Computed values

| crystal | space group | functional | volumetric mass density [g/cc] | crystal binding energy relative to isolated atoms [eV atom⁻¹] | experiment |
|---|---|---|---|---|---|
| hexagonal GeSb4Te7 | P-3m1, trigonal | r²SCAN+rVV10 | 6.35 | 2.85 | density = 6.503 g/cm³ (trigonal, calculated from lattice parameters) |